First-principles data

Within r²SCAN shifted to the HSE06 gap, TlMgGaF6 (space group Imma) is found to have an onset of direct absorption at 1 per μm of 6.73 eV, a calculated onset above band gap of 0.02 eV, an onset of direct absorption at 10 per μm of 6.75 eV, a direct absorption at 589 nm of 0.00 per μm and an efficiency of an ideal solar cell 0.5 μm thick by direct absorption of 0.0 %.
CaAg6Ga2 (space group P4/mmm) was studied in r²SCAN, where its shear modulus equals 25.4 GPa, its Young's modulus equals 69.1 GPa, its Poisson ratio equals 0.36, its density equals 8.05 g/cm³, its hydrostatic bulk modulus equals 80.0 GPa and its universal anisotropy index equals 1.5.